DFT results

Compound; Space group; Functional; Bulk modulus B [GPa]
Ta10C9; R-3m, #166; DFT (r2SCAN); 324
Hf2GaC; R-3m, #166; DFT (r2SCAN); 147